Simulation summary

When a C atom (in C7H12HfNO2; bonded to H, 2 C and Hf; one of 5 alike) of the adsorbed product of the step O-Hf(C5H5)(NMe2)2* + H2O2 → O-Hf(C5H5)(NMe2)(OOH)* + HNMe2 (earlier: HfCp(NMe2)3 binds at O-H and loses NMe2 as HNMe2) on silanol-terminated SiO2 (α-cristobalite, (101) face) with 4.9 single ≡Si–OH sites per nm² (coverage 0.61 per nm²) is calculated with HSE06 ΔSCF on r2SCAN+rVV10 geometries (remark: not checked against measurements; the product may have lower forms), the C 1s core-level shift with respect to C bound to H, 2 C and Hf in gas-phase CpHf(NMe2)3 is 0.04 eV.
When a C atom (in C3H9HfNO; bonded to 3 H and N) of the adsorbed product of the step (O)2Hf(NEtMe)2* + H2O → (O)2Hf(NEtMe)(OH)* + HNEtMe (earlier: Hf(NEtMe)4 binds at O-H and loses NEtMe as HNEtMe, then the grafted group loses NEtMe as HNEtMe to another O-H) on hydroxylated m-HfO2(-111) slab with 2.3 singly coordinated and 2.3 bridge-bonded OH groups per nm² of surface (coverage 0.76 per nm²) is calculated with r2SCAN ΔSCF on r2SCAN+rVV10 geometries (remark: not checked against measurements; the product may have lower forms), the C 1s CLS referenced to C bonded to 3 H and N in free Hf(NMeEt)4, average of 4 like atoms is -0.18 eV, the initial-state term of the C 1s BE shift, ref. C bonded to 3 H and N in gaseous Hf(NEtMe)4 (average of 4 such atoms) is 0.36 eV and the ΔBE_final(C 1s) vs. gas-phase TEMAHf, C with 3 H and N neighbours, mean over 4 such atoms is -0.54 eV.